Simulation summary

r2SCAN run on AuCuZnAl (P4mm) finished: density of states N(E) averaged over approximately EF ± 0.2 eV = 0.223 states/eV per atom, ⟨vF⟩ = 10.62 10⁵ m/s, Drude plasma energy ħω_p averaged over directions = 7.543 eV, intraband plasma energy for polarisation parallel to the basal plane = 7.846 eV, intraband plasma frequency ωp (E ∥ c) = 6.897 eV, mean ρ0 × λ over crystal directions = 10.90 10⁻¹⁶ Ω m²
vdW-DF-cx run on Al₆TaNb (P4/mmm, No. 123) (remark: doubtful: the average over energy may be far from the value at the Fermi level itself, and can even change the other way) finished: density of states N(E) averaged over approximately EF ± 0.2 eV = 0.141 states/eV per atom
TPSS run on IrRu₇ (Fmm2, No. 42) finished: density of states N(E) averaged over approximately EF ± 0.2 eV = 0.782 states/eV per atom
LAK run on RhSc₂Mg₃ (P4/mmm, No. 123) (remark: doubtful) finished: density of states N(E) averaged over approximately EF ± 0.2 eV = 0.437 states/eV per atom
r2SCAN run on TaWRu4 (Cmmm) finished: density of states N(E) averaged over approximately EF ± 0.2 eV = 0.860 states/eV per atom, G_Hill = 86.03 GPa, aggregate Young's modulus Y (VRH) = 232.6 GPa, ν (Hill average) = 0.352, longitudinal wave velocity of the polycrystalline aggregate = 5.180 km/s, polycrystalline shear wave velocity = 2.476 km/s
r2SCAN run on MgNi₂IrB (P4/mmm, No. 123) finished: density of states N(E) averaged over approximately EF ± 0.2 eV = 0.170 states/eV per atom
MS2 run on TiSn2Se6 (P-31m), on the lattice of TiSn2S6 finished: density of states N(E) averaged over approximately EF ± 0.2 eV = 0.157 states/eV per atom
HSE06 run on GaCuRhMg (F4̄3m, No. 216), same cell size and shape as MgRhPdGa finished: density of states N(E) averaged over approximately EF ± 0.2 eV = 0.358 states/eV per atom, ⟨vF⟩ = 9.080 10⁵ m/s
r2SCAN-L run on Co2HfGa (P4/mmm) finished: density of states N(E) averaged over approximately EF ± 0.2 eV = 0.685 states/eV per atom, ⟨vF⟩ = 2.929 10⁵ m/s
PBEsol run on PtPd₂V (P4/mmm, No. 123), (100)-plane biaxial strain: -0.8% finished: density of states N(E) averaged over approximately EF ± 0.2 eV = 1.071 states/eV per atom, ⟨vF⟩ = 2.356 10⁵ m/s, near-EF spin polarization = 84.27 %, maximum site-projected spin moment = 1.323 μB, ΔE vs. the undeformed cell = 1.844 meV per atom, mean in-plane normal stress in the tension-positive convention = -2.607 GPa
r2SCAN run on CdZnSe₂ (P4/mmm, No. 123) finished: density of states N(E) averaged over approximately EF ± 0.2 eV = 0.265 states/eV per atom, ⟨vF⟩ = 3.405 10⁵ m/s
SCAN run on Sc4MoAl3 (I4/mmm) finished: density of states N(E) averaged over approximately EF ± 0.2 eV = 0.420 states/eV per atom
HSE06 run on AlZn₂Sc₃Mg₃ (P6̄2m, No. 189) (remark: doubtful) finished: density of states N(E) averaged over approximately EF ± 0.2 eV = 0.517 states/eV per atom
mBEEF run on Y2Sc2Se3S (Pm), -3% biaxial strain in the (001) plane finished: density of states N(E) averaged over approximately EF ± 0.2 eV = 0.259 states/eV per atom, ΔE vs. the undeformed cell = 17.86 meV per atom, mean in-plane normal stress in the tension-positive convention = -4.133 GPa
BLYP run on NbNiAl2 (Pmmn), on the lattice of NbNiCu2 finished: density of states N(E) averaged over approximately EF ± 0.2 eV = 0.656 states/eV per atom
TM run on RuZrK₂O₆ (Fm3̄m, No. 225) (remark: doubtful: a missing or small moment may come from starting with too little spin, or none) finished: density of states N(E) averaged over approximately EF ± 0.2 eV = 0.515 states/eV per atom